Computed values

Compound	Symmetry	Theory	Magnetization M [μB/atom]
La5RuPb2	Pbam, No. 55	r2SCAN+rVV10	0.00